rhombohedral Hf$_2$Ti$_3$Rh (space group R$\bar{3}$m), neutral Hf vacancy defect (v$_{\mathrm{Hf}}$), 24-atom host supercell by HSE12s → electronic density of states near the Fermi level (within about 0.4 eV) 0.989 states/eV per atom
orthorhombic TaNbWMo (space group Cmm2), Zr-for-Ta substitution (Zr$_{\mathrm{Ta}}$), site fraction 1/9 by GGA-PBEsol (remark: doubtful) → electronic density of states near the Fermi level (within about 0.4 eV) 0.726 states/eV per atom
monoclinic Sr$_3$Ag$_2$Ga$_7$ (space group C2/m) by GGA-PBEsol → electronic density of states near the Fermi level (within about 0.4 eV) 0.382 states/eV per atom
rhombohedral Ta$_2$VFe$_3$ (space group R$\bar{3}$m), neutral vanadium-on-Fe antisite, 24-atom host supercell by r2SCAN meta-GGA (remark: doubtful) → electronic density of states near the Fermi level (within about 0.4 eV) 0.804 states/eV per atom, spin polarization P close to the Fermi level 20.51 %, total magnetization of the cell 20.1 μB, largest local magnetic moment (spin contribution) 2.345 μB